Calculated properties

Crystal & Symmetry & Case & Method & Remark & Result \\
\hline
the aqueous half-reaction [Fe(C2H3O2)(H2O)5]²⁺ + e⁻ ⇌ [Fe(C2H3O2)(H2O)5]⁺ & - & ligand, in any protonation state: acetate & r2SCAN-D4/SMD//B3LYP-D4 with no outer waters and a literature proton hydration energy & the same calculation in ωB97M-V/SMD missed its lab check; the method's mean absolute error on like measurements is 0.26 V & standard reduction potential vs SHE 0.62 V \\
amorphous SiO2 with 4.1 OH per nm² & - & band of the N-C stretch of CH3 bonded to N (mixed with the C-C stretch of CH3 bonded to C; 2 modes per cell) at the reacting site after the step O-H* + O-Hf(NEtMe)3* → (O)2Hf(NEtMe)2* + HNEtMe (earlier: Hf(NEtMe)4 binds at O-H and loses NEtMe as HNEtMe), 1.5 nm² cell & r2SCAN+rVV10 & such values missed their lab check in r2SCAN+rVV10; one small patch, and a learned potential made the glass; the product may have lower forms & harmonic wavenumber of the band's lowest mode 982 cm-1; harmonic wavenumber of the band's highest mode 995 cm-1; harmonic wavenumber (as seen by a field normal to the surface) 984 cm-1; harmonic wavenumber (as seen by a field parallel to the surface) 994 cm-1 \\
reaction Ru(Cp)* → Ru(cyclo[CCHCHCHCH])* + H* on Ru(0001) & - & - & r2SCAN+rVV10//rev-vdW-DF2 & this method puts whole depositions too far uphill & reaction energy (each species adsorbed separately) -0.27 eV \\
zinc at the Σ9 (114)[1-10] symmetric tilt grain boundary in bcc molybdenum & - & one solute atom per 0.84 nm² & DFT-r2SCAN & this method missed its lab check & segregation energy from a substitutional site in bulk Mo (negative if bound) (most stable site) -0.73 eV \\
polar orthorhombic (Pca21) ZrO2 with Sr on 3.12% of the cation sites and compensating vacancies on 1.56% of the O sites & - & (001) film at -1% biaxial strain, one quasi-random Zr31SrO63 cell, single domain, axis 1 the long one and 3 along the polarization as counted from fluorite & DFT (LDA) & not checked against measurements & elastic constant C44 85 GPa; elastic constant C55 89 GPa; elastic constant C66 124 GPa \\
low-density amorphous InGaZnO4 (4.75 g/cm³) & - & O atom (bonded to 2 In and 1 Zn; 3.73 Å from the defect) at interstitial H (charge -1; as a hydroxyl; nearest metals Zn at 2.4 Å, In at 2.5 Å, Zn at 2.5 Å, Zn at 2.9 Å and Ga at 3.1 Å) & DFT-r2SCAN & not checked against measurements; a learned potential made the glass; metals trap two of the electrons, and in HSE06 such forms are almost never as stable as charge +1; without the cell's charged background, about 0.2 eV higher per unit of positive charge; with the core hole its sign may differ & initial-state O 1s binding-energy shift (relative to its element's mean in the defect-free film) -0.31 eV; initial-state O 1s binding-energy shift (relative to the same atom without the defect) 0.02 eV \\
gas-phase protolysis Pt(CH3)3Cp + HCl → Pt(CH3)2CpCl + CH4 & - & - & ωB97X-D3(BJ) & - & transition-state entropy at 298 K and 1 bar (relative to the separated reactants, singlet path, step 2 of 2) -155.9 J/(mol K); zero-point contribution to the transition-state enthalpy (relative to the separated reactants, singlet path, step 2 of 2) 10.9 kJ/mol \\
amorphous multicomponent oxide with In, Ga and Zn cations in a mole ratio of 5:1:3 & - & Ga atom (bonded to 4 O at 1.84 to 1.87 Å), defect-free, quenched sample 4 & HSE06 on r2SCAN geometries & such values missed their lab check; a learned potential made the glass & quadrupole coupling C_Q of ⁷¹Ga -11.1 MHz \\
adsorbate-free (-111) face of monoclinic-phase HfO2 & - & band of the antisymmetric C-H stretch of CH3 bonded to N (the higher in wavenumber of 2 such; one mode per cell) at the reacting site after the step SiMe3(NMe2) → SiMe3* + NMe2*, 1.3 nm² cell & r2SCAN+rVV10 & such values missed their lab check in r2SCAN+rVV10; the product may have lower forms & harmonic wavenumber 3072 cm-1; anharmonic wavenumber (Morse estimate) 2940 cm-1; harmonic wavenumber with D in place of H 2277 cm-1 \\
the gas-phase dissociation MnMe(CO)4⁺ → MnMe(CO)3 + CO⁺ & - & - & ωB97M-V//ωB97X-D3(BJ) & not checked against measurements; far from the other functionals; a ground state's spin is unsure & dissociation energy at 0 K 7.90 eV \\
wz-AlN:Y (8.33 at.% of cations) with Y in unbroken [0001] columns & - & stress-free, Al44Y4N48 cell, lowest unconstrained path found for polarization reversal in 48 formula units & DFT (LDA) & not checked against measurements & switching barrier 85.8 meV per formula unit \\
dissociation of adsorbed cyclo[CH2CH2CH2CH2CH] into cyclo[CH2CH2CH2CHCH]* and H* on Ir(211) & - & - & rev-vdW-DF2 & this method missed its lab check & activation barrier from the adsorbed reactant 0.02 eV \\
an isolated pair of neutral As and Xe atoms & - & lowest electronic state found, positive if the Xe end is positive & scalar-relativistic r2SCAN & - & dipole moment (0.7 Å apart) 0.05 D; dipole moment (0.8 Å apart) 0.20 D; dipole moment (0.9 Å apart) 0.95 D; dipole moment (1 Å apart) 1.54 D; dipole moment (1.1 Å apart) 1.90 D; dipole moment (1.2 Å apart) 2.12 D \\
one Pt atom on free-standing monolayer 1H-MoS2 with a 21.8° tilt boundary of pentagons and heptagons, with S-S bonds & - & - & RPBE on r2SCAN+rVV10 geometries & the same calculation in r2SCAN+rVV10 missed its lab check & binding energy (at its deepest site, against the free atom, positive if bound) 4.49 eV; energy relative to the free atom (at the transition state for passing through) -2.97 eV; energy relative to an adatom on the pristine sheet (at its deepest site) -2.35 eV; energy relative to an adatom on the pristine sheet (at the transition state for passing through) -0.83 eV \\
Cu3Au-type HfIr3 & - & - & DFT-PBEsol & not checked against measurements & product ρλ of resistivity and mean free path (constant mean free path) 7.83 ×10⁻¹⁶ Ω m² \\
h-BN & - & O_N, at the measured lattice, charge 0, spin 1/2, about Cs symmetry, nucleus: N with 3 B at 1.43 to 1.46 Å, 3.88 Å from the atom with the most spin, mean of 2 alike & DD-PBE0 on HSE06 geometries & - & isotropic ¹⁴N hyperfine coupling a 0.40 MHz; axial ¹⁴N hyperfine coupling b (A∥ = a + 2b) 0.12 MHz; net spin on the atom (in its Voronoi cell) 0.000 electrons \\
Ge-site-doped SiGe (F-43m) with 8.7×10²⁰ In atoms per cm³ (3.7% of that sublattice) & - & ordered alloy, periodic array of neutral dopants, at the undoped r2SCAN lattice, no spin-orbit coupling & HSE06 on r2SCAN geometries & not checked against measurements; the Fermi level is uncertain & Fermi level below the valence band edge 0.334 eV; Fermi level below the conduction band edge 1.233 eV \\
Sm-doped m-ZrO2 (P21/c), 18.8 cat% Sm, with 4.69% compensating O vacancies & - & stress-free, one quasi-random Zr26Sm6O61 cell & HSE06 on r2SCAN+rVV10 geometries & not checked against measurements; the polar phase is strongly distorted; 4f levels left out & highest filled level relative to the polar Pca21 phase's (aligned at the anions) -0.09 eV; lowest empty level relative to the polar Pca21 phase's (aligned at the anions) 0.04 eV \\
CF3CF2CF2CF2CF2 + F⁺ + 2e⁻ channel in the electron ionization of gas-phase C5F12 & - & parent molecule: perfluoropentane & r2SCAN-D4//ωB97X-D3(BJ) & - & thermochemical threshold energy at 0 K 22.66 eV \\
2H-AlN & - & Hf_Al, charge +1, no free-carrier scattering, 1e20 defects/cm³, averaged over directions & HSE06 (partly with r2SCAN force constants) + T-matrix and Boltzmann transport & the same calculation in r2SCAN missed its lab check on dopants that give free carriers; the defect's scattering is probably a little low & lattice thermal conductivity at 300 K (free paths limited by boundaries to 20 nm) 28.8 W/(m K); lattice thermal conductivity at 300 K (free paths limited by boundaries to 100 nm) 57.3 W/(m K); lattice thermal conductivity at 300 K (free paths limited by boundaries to 1000 nm) 81.9 W/(m K) \\
zinc-blende AlP & F-43m & - & rev-vdW-DF2 & has imaginary modes & shortest Al-P distance 2.378 Å \\
free pair of neutral potassium and hafnium atoms & - & lowest electronic state found, the interaction energy over the bare nuclei's repulsion & scalar-relativistic r2SCAN & not checked against measurements & screening function (0.3 Å apart) 0.120; screening function (0.35 Å apart) 0.0935; screening function (0.4 Å apart) 0.0736; screening function (0.45 Å apart) 0.0580; screening function (0.5 Å apart) 0.0460; screening function (0.6 Å apart) 0.0302 \\
the gas-phase dissociative ionization e⁻ + Rh(O)H → RhO + H⁺ + 2 e⁻ & - & - & PBE0-D3(BJ)//ωB97X-D3(BJ) & not checked against measurements & thermochemical threshold energy at 0 K 16.08 eV \\
ordinary Si-Si bond close to the interface of SiO2 with Si0.75Ge0.25(001) coherently strained to Si & - & 1.6 Å into the Si0.75Ge0.25 from interface 1, total charge 0, reaction: Si-Si + H2 → Si-H + H-Si & r2SCAN+rVV10 & one path at one site in one model; not checked against measurements & reverse barrier 1.56 eV \\
bcc Mo(110) / about 10 Å of melt-quenched TaN / fcc Cu(111) junction & - & the lowest in energy of 3 small samples, listed from the bottom up, matched at 11:14 surface cells, strained by up to 1.7%, each crystal's close-packed rows turned from the last one's by 4° & DFT-r2SCAN & a learned potential made the glass & net Bader charge per area of the lower Mo 2.8 e/nm²; net Bader charge per area of the TaN 0.0 e/nm²; net Bader charge per area of the upper Cu -2.9 e/nm² \\
(11-20) surface of α-AlF3 & - & reaction Al* + 3 F* + 3 H2(g) → Al vacancy + AlH3(g) + 3 HF(g) at a top Al atom (originally bonded to 5 F), 1.39 nm² cell & ωB97M-V//r2SCAN+rVV10 & r2SCAN+rVV10 missed its lab check on which materials etch & overall reaction energy per atom removed 9.11 eV \\
SiO2 on Si(110) & - & Si atom (bonded to 4 O at 1.58 to 1.74 Å; 2.3 Å from the defect's centre; 2.4 Å into the amorphous SiO2 from the interface) at interstitial H (charge +1; 1.3 Å into the amorphous SiO2 from the interface) in a stack & PBEsol ΔSCF on HSE06 geometries & atoms' shifts narrowly missed their lab check; one small model of the interface; the frozen core made Si's shifts 12% too large in test molecules; includes this model's interface dipole & core-level Si 2p binding-energy shift (relative to the mean line inside the Si without the defect) 4.43 eV; initial-state part of the Si 2p shift (relative to the mean line inside the Si without the defect) 2.47 eV; final-state (screening) part of the Si 2p shift (relative to the mean line inside the Si without the defect) 1.96 eV \\
CdS & F-43m & (111) coherent twin boundary, a rotation twin & DFT-r2SCAN & - & expansion normal to the fault -0.004 Å; step in an electron's potential energy across the fault (going towards the cation face) 0.037 eV \\
amorphous multicomponent oxide with In, Ga and Zn cations in a mole ratio of 1:2:1 & - & O atom (bonded to 2 Ga and 1 Zn; 3.17 Å from the defect) at interstitial H (charge +1; as a hydroxyl; nearest metals In at 2.5 Å, Ga at 2.5 Å, In at 2.6 Å, Ga at 3.0 Å and Ga at 3.0 Å) & HSE06 on r2SCAN geometries & such values missed their lab check; a learned potential made the glass; includes a lasting rearrangement of the glass & quadrupole coupling C_Q of ¹⁷O 6.45 MHz \\
rutile-structured TiO2 with Ti-site Te substitution (1 in 16 f.u.) & - & stress-free, space group Cm, the ideal rutile cell's axes a ≤ b, single domain at 0 K and fixed strain & DFT-PBEsol & the same calculation in r2SCAN+rVV10 missed its lab check; functionals disagree on how polar it is; the cell is polar, so this may be a frozen ferroelectric's response; undoped rutile TiO2 comes out much too soft & mean static permittivity 530; static permittivity along a 530; static permittivity along b 530; static permittivity along c 530 \\
Nb & Im-3m & nitrogen interstitial migration & RPBE + harmonic transition-state theory on rescaled r2SCAN geometries and vibrations & the same calculation in r2SCAN missed its lab check on diffusivities & log10 of the diffusivity in m²/s (100 °C) -24.5; log10 of the diffusivity in m²/s (400 °C) -16.5; log10 of the diffusivity in m²/s (800 °C) -12.8; activation energy of diffusion (Arrhenius slope at 400 °C) 1.33 eV; log10 of the diffusion prefactor D0 in m²/s (400 °C) -6.6 \\
bare copper(111) & - & reaction [C2F3O2]* + HfCl4 → Cl* + [C2F3O2]HfCl3* at a full inhibitor layer of CF3COOH (bound by CF3COOH → C2O2F3* + ½ H2; 6.1 per nm²), 1.48 nm² cell, gas at 10 Pa & transition-state theory on r2SCAN+rVV10 & not checked against measurements; a chelated product may be lower; from a constrained structure, not a true saddle; the top may be a constrained point on the way into the layer; with estimated vibrations & log10 of the reverse rate constant in s⁻¹ (250 °C) -2.7 \\